Crystal; Space group; Functional; Result
HfRhIrSn; I-4m2; r2SCAN; "main component V_zz of the EFG tensor at Sn 5.75 ×10²¹ V/m²; Sn quadrupolar asymmetry parameter η_Q 0.00"
Ti2CoIr2AuAl2; P-4m2, no. 115; r2SCAN; E_f -0.77 eV/atom
SrLaAgTe3; P2_1/m, no. 11; r2SCAN+rVV10; E_f -1.48 eV/atom
CsMnO2; C2/c; r2SCAN+U; "Mn–O nearest-neighbor distance 1.88 Å; Cs–O nearest-neighbor distance 2.97 Å"
C4H5AgN4S2; P-1, no. 2; r2SCAN+rVV10; "C45 -0.7 GPa; C46 -0.3 GPa; C56 -3.8 GPa"
Ca2Cu5Zn5; Pmmm, no. 47; r2SCAN; worst-axis resistivity scaling figure of merit ρ_0 × λ 14.1 ×10⁻¹⁶ Ω m²
Mg3Ga2; Immm; r2SCAN; "plasma energy 7.14 eV; RMS Fermi velocity 11.6 ×10⁵ m/s; λ × ρ_0 11.8 ×10⁻¹⁶ Ω m²; lowest plasma frequency ω_p 5.79 eV; maximum plasma frequency 9.07 eV; ρλ product along the best axis 8.00 ×10⁻¹⁶ Ω m²"
La2Ni6AlSi; C2/m; r2SCAN; "unscreened free-electron (Drude) plasma energy 2.65 eV; lowest bare plasma energy over all polarisations 2.44 eV; lowest volume plasmon energy E_p 12.91 eV; plasmonic quality factor −ε_1/ε_2 at 633 nm 0.45; solar absorptivity of the opaque material 39 %; luminous transmittance of a 10 nm thick film 26 %"
MnCo4Ge6; I-42m, no. 121; r2SCAN; "d ln M/d ln V 0.28; K 145 GPa"
Y5Sb4S; I4/m, no. 87; r2SCAN+rVV10; "N_4d(E_F) of Y in states/(eV·Y atom) 0.33; N_5s(E_F) of Sb in states/(eV·Sb atom) 0.002; N_5p(E_F) of Sb in states/(eV·Sb atom) 0.074; N_3p(E_F) of S in states/(eV·S atom) 0.031"
Ba2ZrIrO6; Fm-3m, no. 225; r2SCAN; "avg. Bader vol. (Ba) 21.3 Å³; avg. Bader vol. (Zr) 9.9 Å³; avg. Bader vol. (Ir) 11.8 Å³; avg. Bader vol. (O) 12.3 Å³"
TaRu5; P-62m; r2SCAN; "shortest Ru–Ru bond length 2.67 Å; Ta–Ru nearest-neighbor distance 2.73 Å"